Calculated properties

We ran PET-OMAD-S+D3(BJ) (machine-learned potential) on Al2BAs3 in I-4m2 (-0.75% biaxial strain parallel to (001)) and found that its average κ_L at 300 K is 38.56 W/(m·K), its κ_ph(300 K) perpendicular to the c axis is 45.51 W/(m·K) and its lattice thermal conductivity (κ_xx + κ_yy + κ_zz)/3 at 300 K with one isotope per element is 39.00 W/(m·K). We ran HISS on PtIr in Pmmn and found that its density of electronic states g(E) within roughly 0.2 eV on either side of the Fermi level is 0.698 states/eV per atom and its mean carrier speed at the Fermi energy is 5.505 10⁵ m/s. We ran LAK on SrScAs in P4/nmm and found that its formation energy from the elements is -0.9 eV per atom. We ran DD-RSH-CAM on Mg2Cd3ZnO6 in C2 and found that its calculated band gap E_g is 4.0 eV. We ran PBEsol on MgHF in I212121 and found that its maximum phonon frequency at Γ (simulation cell) is 1796 1/cm. When LiTlS in P3m1 is calculated with PBEsol, the single-crystal elastic constant C13 is 11.59 GPa, the single-crystal elastic constant C33 is 16.45 GPa, the single-crystal elastic constant C44 is 5.10 GPa, the ν (Hill average) is 0.313, the polycrystalline longitudinal sound velocity is 2.180 km/s and the polycrystalline transverse sound velocity is 1.138 km/s. We ran PET-OMat-S (machine-learned potential) on ordered HgGe0.5Si0.5As2 in I-4 (-2% [001] uniaxial strain) and found that its strain energy is 1.279 meV atom⁻¹ and its σ_uniaxial (tensile > 0) is -0.788 GPa. When TiNi3Cu2 in P4/mmm is calculated with PBEsol, the formation energy from the elements is -0.2 eV per atom. We ran sX-LDA on Ba2SiO4 in I4/mmm and found that its calculated smallest valence-to-conduction band gap at the same k-point is 4.472 eV. When hexagonal WSi2 in P6222 (-0.8% [11-20] uniaxial strain) is calculated with M06-HF, the calculated band gap E_g is 4.9 eV. As measured, WSi2 (hexagonal, P6222) has a band gap of 0.4 eV (film, from temperature dependence of resistivity, resistivity versus temperature). When AcZn2PN4 in I-42m (+2.25% biaxial strain in the (100) plane) is calculated with r2SCAN, the strain energy is 8.423 meV atom⁻¹ and the average in-plane stress (tensile positive) is 4.596 GPa. When Sc3Ru2Rh in P-3m1 is calculated with LDA, the volume per atom is 15 Å³/atom.